La3Te2S [P-3m1], at 6 GPa | DFT-r2SCAN | lattice constant a: 4.284 Å | lattice constant c: 10.87 Å | density: 6.765 g/cm³ | mean distance to the nearest neighbour: 3.023 Å | shortest distance from Te to its first shell of neighbours: 3.148 Å | longest distance from Te to its first shell of neighbours: 3.167 Å
BiIn [#129], (001) in-plane biaxial strain of +1.6% | DFT-PBEsol | mean Fermi velocity: 6.705 10⁵ m/s | mean in-plane stress, positive in tension: 0.867 GPa
SrZnAgSn2 [I-4m2] | WC | volume: 24.3 Å³/atom
HgAg2GeS3Se [#8] | DFT (LDA) | lowest optical phonon at the zone centre (negative if imaginary): 21.27 cm⁻¹
Ca2SF2 [#164], +1.5% [0001]/[1-100] shear strain | PET-OMat-S (machine-learned potential) (remark: without LO-TO splitting) | top optical phonon: 319 cm-1
2H-AlCuO2 [#194], ε_[1-100] = -1.5%, uniaxial | PET-OMAD-S (machine-learned potential) | energy relative to the unstrained cell: 1.876 meV/atom | uniaxial stress, positive in tension: -4.067 GPa
AlLa3O [#221], +2.25% [110]/[001] shear strain | mBEEF | density of states within about 0.2 eV of the Fermi level: 0.621 states/eV per atom | energy relative to the unstrained cell: 1.218 meV/atom | shear stress: 0.729 GPa
InZr4MgC2 [#187] | DFT-HSE06 | lowest optical phonon at the zone centre (negative if imaginary): 47.34 cm⁻¹
Ba2CdB2O6 [C2/m] | WC | theoretical band gap: 3.13 eV
CdHg4SeTe4 [#160] | DFT-PBEsol | volume: 33.3 Å³/atom
HfZr3Ag2 [P4mm] | DFT-PBEsol | density of states within about 0.2 eV of the Fermi level: 0.617 states/eV per atom
NbTaGe [#69], ε_[001] = -2%, uniaxial | DFT-HSE06 (remark: without LO-TO splitting) | top optical phonon: 321 cm-1
NaAgYInI6 [R3], +1% biaxial strain in the (0001) plane | DFT-HSE06 (remark: without LO-TO splitting) | top optical phonon: 155 cm-1
HfTi2SiC4 [P3m1] | DFT-PBEsol | bulk modulus: 172 GPa
In4Ca2SiGe3 [#8] | DFT-PBEsol | mean distance from Ge to its 7 nearest neighbours: 2.887 Å | mean distance from Si to its 7 nearest neighbours: 2.869 Å
rutile MoO2 | DFT-PBEsol | net moment: 0.61 μB/atom
LaScAu2O6 [P2/m] | SevenNet-0 (machine-learned potential) (remark: without LO-TO splitting) | top optical phonon: 680 cm-1
V2NbSi6 [#21] | HISS | density of states within about 0.2 eV of the Fermi level: 0.300 states/eV per atom
tetragonal WO3 [#129], +1.5% [001]/[110] shear strain | DFT-r2SCAN | theoretical smallest direct gap: 0.943 eV; vs measured: unstrained WO3 (P21/c): smallest direct gap 3.5 eV (direct optical gap, photoelectrochemical)
NbTi2Ge2Si4 [#21] | DFT-HSE06 | energy of formation: -0.52 eV/atom
PbPdF6 [#148] | DFT-PBEsol (remark: without LO-TO splitting) | top optical phonon: 546 cm-1
Sn3Ge2Si [#156] | PET-OMat-S (machine-learned potential) (remark: without LO-TO splitting) | top optical phonon: 321 cm-1
VSeBr [#11], at a pressure of 2 GPa | r²SCAN+D3(BJ) | largest spin moment on one atom: 1.946 μB
TiSn2Se4S2 [#12] | r²SCAN+D3(BJ) | lowest optical phonon at the zone centre (negative if imaginary): -115.0 cm⁻¹